| compound | space group | system | functional | result |
|---|---|---|---|---|
| monoclinic Ba₂Cu₃MgP₂Sb₂ | No. 6 | superlattice, 2/2 stacking | DFT (PBEsol) | average distance between Sb and its 4 nearest neighbours 2.689 Å; average distance between P and its 4 nearest neighbours 2.511 Å |
| orthorhombic AsGeMgSb | No. 24 | superlattice, 1/1 stacking | HSE06 hybrid DFT | average distance between Sb and its 4 nearest neighbours 2.703 Å |
| orthorhombic Al₂AsP₂SbTl₂ | No. 25 | superlattice, 1/1 stacking | r2SCAN meta-GGA | average distance between Sb and its 4 nearest neighbours 2.642 Å |
| monoclinic AlGaIn₂Sb₄ | No. 8 | - | r2SCAN meta-GGA | average distance between Sb and its 4 nearest neighbours 2.755 Å |
| monoclinic Ga₂PSb | No. 8 | - | r2SCAN meta-GGA | average distance between Sb and its 4 nearest neighbours 2.600 Å |
| monoclinic As₂In₄PSb | No. 8 | superlattice, 1/1 stacking | r2SCAN meta-GGA | average distance between Sb and its 4 nearest neighbours 2.774 Å; average distance between P and its 4 nearest neighbours 2.607 Å |